DFT results

Q: What does r2SCAN meta-GGA give for a neutral C monovacancy in orthorhombic C2 Cr2 V1 (space group Cmcm) (C-rich growth conditions)?
A: The formation enthalpy is 1.0 eV.

Q: What does r2SCAN meta-GGA give for PmTiSbO6 (space group P312)?
A: The density is 5.78 g cm⁻³ and the energy above the convex hull of competing phases is 9 meV atom⁻¹.

Task: estimate the r2SCAN+rVV10 result for tetragonal C1 Mg1 N2 (space group I-42d).
Answer: theoretical bandgap 4.6 eV

Task: estimate the r2SCAN meta-GGA result for trigonal Cu4 K1 S4 (10-13) (space group P-3m1).
Answer: vacuum work function 4.5 eV